First-principles data

We ran r2SCAN+rVV10 on the reaction O-SnMe3* + H2O → O-SnMe2(OH)* + CH4 (co-reactant's ligand exchange; following O-H* + SnMe4 → O-SnMe3* + CH4; the grafted Sn is bonded to one O of the surface) on hydroxylated wurtzite ZnO(0001), with 5.6 bridging OH per nm² (1.08 nm² cell) (remark: the polar slab has an unscreened field) and found that its r(Sn-O), bond formed, in the product geometry is 2.01 Å and its r(H-O), bond formed, in the product geometry is 0.97 Å.

We ran r2SCAN+rVV10 on the reaction Sn(NMe2)4 → Sn(NMe2)3* + NMe2* (dissociative adsorption) on bare m-ZrO<sub>2</sub>(-111) (1.33 nm² supercell) and found that its length of the new tin–oxygen bond in the reaction product is 2.37 Å and its length of the new nitrogen–zirconium bond in the reaction product is 2.16 Å.